Formula; Symmetry; Method; Result
Zr4GaC2As; P-6m2; DFT (r2SCAN); "average Bader charge of Zr 1.73 e; average Bader charge of Ga -1.13 e; average Bader charge of C -2.18 e; average Bader charge of As -1.41 e"
Ba6Co5O15; P1; r2SCAN+U; "average Bader charge of Ba 1.60 e; average Bader charge of Co 1.58 e; average Bader charge of O -1.16 e"
Y6Au5Zn; Cmmm; DFT (r2SCAN); "average Bader charge of Y 1.70 e; average Bader charge of Au -1.83 e; average Bader charge of Zn -1.04 e"
intermetallic La2PtAu; P21/m; DFT (r2SCAN); "average Bader charge of La 1.50 e; average Bader charge of Pt -1.65 e; average Bader charge of Au -1.35 e"
C7H6Cl3NO3; P212121; r2SCAN+rVV10; "average Bader charge of C 0.69 e; average Bader charge of H 0.08 e; average Bader charge of O -1.19 e; average Bader charge of N -1.22 e; average Bader charge of Cl -0.16 e"
Y6FeI10; P-1; r2SCAN+rVV10; "average Bader charge of Y 1.65 e; average Bader charge of Fe -2.67 e; average Bader charge of I -0.72 e"
intermetallic Sr4CaAg2; P21/m; DFT (r2SCAN); "average Bader charge of Sr 1.01 e; average Bader charge of Ca 0.43 e; average Bader charge of Ag -2.24 e"
potassium europium iodide (KEu2I5); P21/c; r2SCAN+rVV10; "average Bader charge of K 0.85 e; average Bader charge of Eu 1.48 e; average Bader charge of I -0.76 e"
C2H6N2O; P21/c; r2SCAN+rVV10; "average Bader charge of C 1.19 e; average Bader charge of H 0.25 e; average Bader charge of O -1.30 e; average Bader charge of N -1.30 e"
MoRuB; Pnma; DFT (r2SCAN); "average Bader charge of Mo 0.80 e; average Bader charge of Ru -0.36 e; average Bader charge of B -0.44 e"
rubidium thallium cadmium fluoride (Rb2TlCd2F7); I4/mmm; DFT (r2SCAN); "average Bader charge of Rb 0.90 e; average Bader charge of Tl 0.89 e; average Bader charge of Cd 1.48 e; average Bader charge of F -0.81 e"
ErGa; Cmcm; DFT (r2SCAN); "average Bader charge of Er 1.47 e; average Bader charge of Ga -1.47 e"
RhPtZnAl; F-43m; DFT (r2SCAN); "average Bader charge of Rh -1.02 e; average Bader charge of Pt -1.68 e; average Bader charge of Zn 0.58 e; average Bader charge of Al 2.12 e"
barium indium nitride (Ba9In4N); I4/m; DFT (r2SCAN); "average Bader charge of Ba 1.04 e; average Bader charge of In -1.87 e; average Bader charge of N -1.84 e"
In3SBr7; P3m1; r2SCAN+rVV10; "average Bader charge of In 1.49 e; average Bader charge of S -0.85 e; average Bader charge of Br -0.52 e"
cesium bismuth indium bromide (CsBiIn2Br6); R3; r2SCAN+rVV10; "average Bader charge of Cs 0.87 e; average Bader charge of Bi 1.50 e; average Bader charge of In 0.73 e; average Bader charge of Br -0.64 e"